Task: estimate the TASK result for interstitial O near the interface of amorphous ZrO2 on amorphous Al2O3 (2.7 Å into the amorphous ZrO2 from interface 1, bonded to 1 Al + 1 O at charge +2, bonded to 3 Al at charge -2) (remark: one site in one model; the glass itself may hold the carrier; includes a wider rearrangement of the stack; the defect moves or rebonds away from this site; not converged with the cell's size; its depth differs with its charge; the same calculation in HSE06 missed its lab check).
Answer: ε(0/-2) − E_VBM, a-ZrO2 0.84 eV